Calculated properties

TASK on r²SCAN geometries run on heavily scandium-doped ZnO (P63mc, 6.25% of the zinc replaced, 2.6×10²¹ dopant atoms/cm³), periodic array of neutral dopants, at the undoped r2SCAN lattice, no spin-orbit coupling (remark: not checked against measurements) finished: rms electron–defect scattering matrix element of the dopant multiplied by supercell volume Ω, for q = 0.60 Å⁻¹ at 1.05 eV from the conduction band edge = 21 eV Å³
HSE06 on r²SCAN geometries run on Si (Fd-3m) with C on 3.12% of the Si sites (1.5×10²¹ cm⁻³), periodic array of neutral dopants, at the undoped r2SCAN lattice, no spin-orbit coupling (remark: not checked against measurements) finished: rms electron–defect scattering matrix element of the dopant multiplied by supercell volume Ω, for q = 1.15 Å⁻¹ at 0.13 eV from the conduction band edge = 19 eV Å³
r2SCAN run on P-4m2 phase of Si3Ge in which arsenic substitutes for 12.5% of the germanium atoms (1.5×10²¹ dopants per cm³), ordered alloy, periodic array of neutral dopants, at the undoped r2SCAN lattice, no spin-orbit coupling (remark: not checked against measurements) finished: rms electron–defect scattering matrix element of the dopant multiplied by supercell volume Ω, for q = 1.14 Å⁻¹ at 0.20 eV from the conduction band edge = 63 eV Å³
TASK on r²SCAN geometries run on SiC (polytype 3C, space group F-43m, dopant N, C-site dopant occupancy 6.25%, concentration 3.0×10²¹ cm⁻³), periodic array of neutral dopants, at the undoped r2SCAN lattice, no spin-orbit coupling (remark: not checked against measurements) finished: rms electron–defect scattering matrix element of the dopant multiplied by supercell volume Ω, for q = 1.44 Å⁻¹ at 0.00 eV from the conduction band edge = 37 eV Å³
r2SCAN run on Mo-doped β-Ga2O3 (C2/m, 2.5% of Ga sites substituted, 9.5×10²⁰ cm⁻³), periodic array of neutral dopants, site beside 6 O, at the undoped r2SCAN lattice, no spin-orbit coupling (remark: not checked against measurements) finished: rms electron–defect scattering matrix element of the dopant multiplied by supercell volume Ω, for q = 0.67 Å⁻¹ at 1.19 eV from the conduction band edge = 32 eV Å³
TASK on r²SCAN geometries run on 3C-SiC (F-43m) with Te on 0.926% of the C sites (4.5×10²⁰ cm⁻³), periodic array of neutral dopants, at the undoped r2SCAN lattice, no spin-orbit coupling (remark: not checked against measurements) finished: rms electron–defect scattering matrix element of the dopant multiplied by supercell volume Ω, for q = 1.44 Å⁻¹ at 0.00 eV from the conduction band edge = 280 eV Å³
r2SCAN run on heavily C-doped Si3Ge (P-4m2) with 2.08% substitution on the Si sublattice (7.5×10²⁰ cm⁻³), ordered alloy, periodic array of neutral dopants, site beside 4 Si, at the undoped r2SCAN lattice, site symmetry -42m, no spin-orbit coupling (remark: not checked against measurements; another form is close in energy, and other methods may prefer it) finished: rms electron–defect scattering matrix element of the dopant multiplied by supercell volume Ω, for q = 0.57 Å⁻¹ at 0.21 eV from the conduction band edge = 50 eV Å³
TASK on r²SCAN geometries run on heavily antimony-doped ZnO (P63mc, 2.78% of the zinc replaced, 1.2×10²¹ dopant atoms/cm³), periodic array of neutral dopants, at the undoped r2SCAN lattice, site symmetry 3m, no spin-orbit coupling (remark: not checked against measurements; another form is close in energy, and other methods may prefer it) finished: rms electron–defect scattering matrix element of the dopant multiplied by supercell volume Ω, for q = 0.60 Å⁻¹ at 1.05 eV from the conduction band edge = 100 eV Å³
TASK on r²SCAN geometries run on InGaZnO4 (R3m) doped with titanium to 7.7×10²⁰ atoms/cm³ (6.25% of the gallium sites), crystal with Ga and Zn in separate layers, periodic array of neutral dopants, at the undoped r2SCAN lattice, no spin-orbit coupling (remark: not checked against measurements; dopant states pin the Fermi level, so the carrier count is an estimate) finished: rms electron–defect scattering matrix element of the dopant multiplied by supercell volume Ω, for q = 0.60 Å⁻¹ at 1.09 eV from the conduction band edge = 100 eV Å³
TASK on r²SCAN geometries run on tetragonal SnO2 (P42/mnm) with 4.17% of the Sn atoms replaced by Sb (1.1×10²¹ cm⁻³), periodic array of neutral dopants, at the undoped r2SCAN lattice, no spin-orbit coupling (remark: not checked against measurements) finished: rms electron–defect scattering matrix element of the dopant multiplied by supercell volume Ω, for q = 0.65 Å⁻¹ at 1.50 eV from the conduction band edge = 120 eV Å³
HSE06 on r²SCAN geometries run on 4H-SiC (P63mc) with Ge on 2.08% of the Si sites (1.0×10²¹ cm⁻³), periodic array of neutral dopants, site beside 4 C (hexagonal), at the undoped r2SCAN lattice, site symmetry 3m, no spin-orbit coupling (remark: not checked against measurements; another form is close in energy, and other methods may prefer it) finished: rms electron–defect scattering matrix element of the dopant multiplied by supercell volume Ω, for q = 1.18 Å⁻¹ at 0.00 eV from the conduction band edge = 10 eV Å³
LAK on r²SCAN geometries run on Si (Fd-3m) with C on 0.781% of the Si sites (3.9×10²⁰ cm⁻³), periodic array of neutral dopants, at the undoped r2SCAN lattice, no spin-orbit coupling (remark: not checked against measurements) finished: rms electron–defect scattering matrix element of the dopant multiplied by supercell volume Ω, for q = 0.58 Å⁻¹ at 0.04 eV from the conduction band edge = 33 eV Å³
LAK on r²SCAN geometries run on ZnO (P63mc) with H on 2.08% of the O sites (8.8×10²⁰ cm⁻³), periodic array of neutral dopants, at the undoped r2SCAN lattice, site symmetry 3m, no spin-orbit coupling (remark: not checked against measurements; another form is close in energy, and other methods may prefer it) finished: rms electron–defect scattering matrix element of the dopant multiplied by supercell volume Ω, for q = 0.60 Å⁻¹ at 1.05 eV from the conduction band edge = 150 eV Å³
HSE06 on r²SCAN geometries run on Ge (Fd-3m) with C on 3.12% of the Ge sites (1.4×10²¹ cm⁻³), periodic array of neutral dopants, at the undoped r2SCAN lattice, no spin-orbit coupling, conduction band edge taken at L (remark: not checked against measurements) finished: rms electron–defect scattering matrix element of the dopant multiplied by supercell volume Ω, for q = 1.11 Å⁻¹ at 0.03 eV from the conduction band edge = 72 eV Å³
LAK on r²SCAN geometries run on InAs (F-43m) with a substitutional tin concentration of 1.1×10²¹ cm⁻³ (6.25% of the indium sublattice), periodic array of neutral dopants, at the undoped r2SCAN+rVV10 lattice, no spin-orbit coupling (remark: not checked against measurements) finished: rms electron–defect scattering matrix element of the dopant multiplied by supercell volume Ω, for q = 1.03 Å⁻¹ at 1.19 eV from the conduction band edge = 85 eV Å³
TASK on r²SCAN geometries run on heavily doped InGaZnO4 (R3m) in which 1.4×10²¹ tin atoms per cm³ replace 11.1% of the indium atoms, crystal with Ga and Zn in separate layers, periodic array of neutral dopants, at the undoped r2SCAN lattice, no spin-orbit coupling (remark: not checked against measurements) finished: rms electron–defect scattering matrix element of the dopant multiplied by supercell volume Ω, for q = 0.73 Å⁻¹ at 1.51 eV from the conduction band edge = 46 eV Å³
HSE06 on r²SCAN geometries run on ZnO (P63mc) with Ge on 2.08% of the Zn sites (8.8×10²⁰ cm⁻³), periodic array of neutral dopants, at the undoped r2SCAN lattice, no spin-orbit coupling (remark: not checked against measurements) finished: rms electron–defect scattering matrix element of the dopant multiplied by supercell volume Ω, for q = 0.60 Å⁻¹ at 1.05 eV from the conduction band edge = 140 eV Å³
TASK on r²SCAN geometries run on InGaZnO4 (R3m) with W on 11.1% of the In sites (1.4×10²¹ cm⁻³), crystal with Ga and Zn in separate layers, periodic array of neutral dopants, at the undoped r2SCAN lattice, site symmetry m, no spin-orbit coupling (remark: not checked against measurements; dopant states pin the Fermi level, so the carrier count is an estimate) finished: rms electron–defect scattering matrix element of the dopant multiplied by supercell volume Ω, for q = 0.73 Å⁻¹ at 1.51 eV from the conduction band edge = 52 eV Å³
r2SCAN run on heavily boron-doped ZnO (P63mc, 6.25% of the zinc replaced, 2.6×10²¹ dopant atoms/cm³), periodic array of neutral dopants, at the undoped r2SCAN lattice, no spin-orbit coupling (remark: not checked against measurements) finished: rms electron–defect scattering matrix element of the dopant multiplied by supercell volume Ω, for q = 0.60 Å⁻¹ at 1.05 eV from the conduction band edge = 63 eV Å³
LAK on r²SCAN geometries run on InAs (F-43m) with a substitutional yttrium concentration of 1.1×10²¹ cm⁻³ (6.25% of the indium sublattice), periodic array of neutral dopants, at the undoped r2SCAN+rVV10 lattice, no spin-orbit coupling (remark: not checked against measurements) finished: rms electron–defect scattering matrix element of the dopant multiplied by supercell volume Ω, for q = 1.03 Å⁻¹ at 1.19 eV from the conduction band edge = 96 eV Å³
LAK on r²SCAN geometries run on GaN (P63mc) with Te on 2.08% of the N sites (9.2×10²⁰ cm⁻³), periodic array of neutral dopants, at the undoped r2SCAN lattice, no spin-orbit coupling (remark: not checked against measurements) finished: rms electron–defect scattering matrix element of the dopant multiplied by supercell volume Ω, for q = 0.61 Å⁻¹ at 1.21 eV from the conduction band edge = 99 eV Å³
TASK on r²SCAN geometries run on SnO2 (P42/mnm) with F on 3.12% of the O sites (1.7×10²¹ cm⁻³), periodic array of neutral dopants, at the undoped r2SCAN lattice, no spin-orbit coupling (remark: not checked against measurements) finished: rms electron–defect scattering matrix element of the dopant multiplied by supercell volume Ω, for q = 0.82 Å⁻¹ at 1.90 eV from the conduction band edge = 34 eV Å³
r2SCAN run on heavily doped InGaZnO4 (R3m) in which 3.1×10²¹ silicon atoms per cm³ replace 25% of the gallium atoms, crystal with Ga and Zn in separate layers, periodic array of neutral dopants, at the undoped r2SCAN lattice, no spin-orbit coupling (remark: not checked against measurements) finished: rms electron–defect scattering matrix element of the dopant multiplied by supercell volume Ω, for q = 1.12 Å⁻¹ at 2.69 eV from the conduction band edge = 40 eV Å³
LAK on r²SCAN geometries run on tellurium-doped P6₃mc GaN with 1.39% substitution on the nitrogen sublattice (6.1×10²⁰ dopant atoms/cm³), periodic array of neutral dopants, at the undoped r2SCAN lattice, no spin-orbit coupling (remark: not checked against measurements) finished: rms electron–defect scattering matrix element of the dopant multiplied by supercell volume Ω, for q = 0.40 Å⁻¹ at 0.65 eV from the conduction band edge = 110 eV Å³
LAK on r²SCAN geometries run on InP (space group F-43m) doped with 6.1×10²⁰ cm⁻³ S occupying 3.12% of the P sublattice, periodic array of neutral dopants, at the undoped r2SCAN+rVV10 lattice, no spin-orbit coupling (remark: not checked against measurements) finished: rms electron–defect scattering matrix element of the dopant multiplied by supercell volume Ω, for q = 0.93 Å⁻¹ at 0.90 eV from the conduction band edge = 130 eV Å³
LAK on r²SCAN geometries run on InGaZnO4 (R3m) with Hf on 6.25% of the Ga sites (7.7×10²⁰ cm⁻³), crystal with Ga and Zn in separate layers, periodic array of neutral dopants, at the undoped r2SCAN lattice, no spin-orbit coupling (remark: not checked against measurements) finished: rms electron–defect scattering matrix element of the dopant multiplied by supercell volume Ω, for q = 0.60 Å⁻¹ at 1.09 eV from the conduction band edge = 28 eV Å³
HSE06 on r²SCAN geometries run on InAs (F-43m) with Se on 6.25% of the As sites (1.1×10²¹ cm⁻³), periodic array of neutral dopants, at the undoped r2SCAN+rVV10 lattice, no spin-orbit coupling (remark: not checked against measurements) finished: rms electron–defect scattering matrix element of the dopant multiplied by supercell volume Ω, for q = 1.03 Å⁻¹ at 1.19 eV from the conduction band edge = 42 eV Å³
r2SCAN run on InAs (F-43m) with Te on 1.56% of the As sites (2.8×10²⁰ cm⁻³), periodic array of neutral dopants, at the undoped r2SCAN+rVV10 lattice, no spin-orbit coupling (remark: not checked against measurements) finished: rms electron–defect scattering matrix element of the dopant multiplied by supercell volume Ω, for q = 0.45 Å⁻¹ at 1.25 eV from the conduction band edge = 37 eV Å³
TASK on r²SCAN geometries run on In-doped β-Ga2O3 (C2/m, 1.67% of Ga sites substituted, 6.3×10²⁰ cm⁻³), periodic array of neutral dopants, site beside 6 O, at the undoped r2SCAN lattice, no spin-orbit coupling (remark: not checked against measurements) finished: rms electron–defect scattering matrix element of the dopant multiplied by supercell volume Ω, for q = 0.56 Å⁻¹ at 0.92 eV from the conduction band edge = 26 eV Å³
r2SCAN run on heavily indium-doped ZnO (P63mc, 6.25% of the zinc replaced, 2.6×10²¹ dopant atoms/cm³), periodic array of neutral dopants, at the undoped r2SCAN lattice, no spin-orbit coupling (remark: not checked against measurements) finished: rms electron–defect scattering matrix element of the dopant multiplied by supercell volume Ω, for q = 0.60 Å⁻¹ at 1.05 eV from the conduction band edge = 85 eV Å³
TASK on r²SCAN geometries run on InAs (F-43m) with S on 1.56% of the As sites (2.8×10²⁰ cm⁻³), periodic array of neutral dopants, at the undoped r2SCAN+rVV10 lattice, no spin-orbit coupling (remark: not checked against measurements) finished: rms electron–defect scattering matrix element of the dopant multiplied by supercell volume Ω, for q = 0.45 Å⁻¹ at 1.25 eV from the conduction band edge = 110 eV Å³
r2SCAN run on 4H-SiC (P63mc) with P on 6.25% of the Si sites (3.0×10²¹ cm⁻³), periodic array of neutral dopants, site beside 4 C (quasi-cubic), at the undoped r2SCAN lattice, site symmetry 3m, no spin-orbit coupling (remark: not checked against measurements; another form is close in energy, and other methods may prefer it) finished: rms electron–defect scattering matrix element of the dopant multiplied by supercell volume Ω, for q = 1.18 Å⁻¹ at 0.00 eV from the conduction band edge = 17 eV Å³